Simulation summary

boron nitride (BN), recoiling B atom, hexagonal BN structure, bonded to 3 N, 192-atom cell at 0 K, at r2SCAN+rVV10's lattice, kicked along [-0.46 -0.54 1 -0.4], 46° from pointing at a bonded neighbour, on a line that passes 1.0 Å from the N atom 1.0 Å ahead, one trajectory after a recoil of 24.8 eV
functional: r2SCAN
remark: not checked against measurements
maximum potential energy along the trajectory relative to the perfect crystal: 20.85 eV